DFT results

Formula	Case	Functional	Remark	Shear-type domain boundary energy (Frenkel-Kontorova) [eV/nm]	Frenkel-Kontorova tensile soliton energy [eV/nm]	Frenkel–Kontorova width of a tensile-type domain wall [nm]
bilayer of MoSSe (Se-Mo-S from the bottom) on MoSSe (S-Mo-Se from the bottom) sliding from AbA BcB to AbA CaC stacking	under +2% biaxial strain, stacking listed bottom to top, anions in uppercase	LDA	not checked against measurements	0.987	1.588	5.42
In2S3 bilayer of the α-In2Se3 type, fourfold faces on the outside, going from AbBcA BaCcB to AbBcA CbAaC stacking by sliding	under +2% biaxial strain, stacking listed bottom to top, anions in uppercase	rev-vdW-DF2	not checked against measurements	0.725	1.313	5.37